Simulation summary

HNCO on α-cristobalite SiO2(101) with 4.9 single silanols per nm², coverage 0.61 per nm², intact | r2SCAN+rVV10 (remark: this method missed its lab check; at best metastable, as a reacted form is lower in r2SCAN+rVV10) | E_slab+ads − E_slab − E_ads,free -0.56 eV
Pt(MeCp)Me3 adsorbed on bare Rh(111), coverage 1.01 per nm², intact | r2SCAN+rVV10 (remark: this method missed its lab check; partly dissociated, with a bond stretched by over 18%) | E_slab+ads − E_slab − E_ads,free -2.48 eV
SiI3CH3 adsorbed on the Si-terminated Mo3Si(110) surface | r2SCAN+rVV10//rev-vdW-DF2 (remark: the same calculation in rev-vdW-DF2 missed its lab check) | chemisorption or physisorption energy (negative if bound) -2.09 eV | formation energy relative to CH4(g), SiH4(g), HI(g) and H2(g) -4.12 eV
Al(CH3CH(CH2)CH3)I2 adsorbed on Al-terminated θ-CuAl2(001) | r2SCAN+rVV10//rev-vdW-DF2 (remark: the same calculation in rev-vdW-DF2 missed its lab check) | chemisorption or physisorption energy (negative if bound) -2.07 eV | formation energy relative to Al(s), CH4(g), HI(g) and H2(g) -1.22 eV
ZrCl4 adsorbed on bare monoclinic HfO2(001), coverage 0.95 per nm², intact | ωB97M-V//r2SCAN+rVV10 (remark: not checked against measurements; partly dissociated, with a bond stretched by over 18%; the surface is metastable, as it has a lower form; a bond of the surface opens) | E_slab+ads − E_slab − E_ads,free -4.65 eV
CF2 adsorbed on a bare InP(110) slab, coverage 0.68 per nm², intact | HSE06-D3//r2SCAN+rVV10 (remark: the same calculation in r2SCAN+rVV10 missed its lab check; a bond of the surface opens) | E_slab+ads − E_slab − E_ads,free -1.20 eV
pyrrole adsorbed on β-Si3N4(0001) with 6.0 F and 6.0 NH per nm², coverage 0.67 per nm², intact | RPBE-D3//r2SCAN+rVV10 (remark: not checked against measurements) | E_slab+ads − E_slab − E_ads,free -0.41 eV
Si2H6/NiSi(010) adsorption system, bare substrate, Pnma axes with b < a and b < c, coverage 0.89 per nm², intact | r2SCAN+rVV10 (remark: not checked against measurements; the thin slab distorts; the surface is metastable, as it has a lower form; at best metastable, as a reacted form is lower in r2SCAN+rVV10) | E_slab+ads − E_slab − E_ads,free -1.90 eV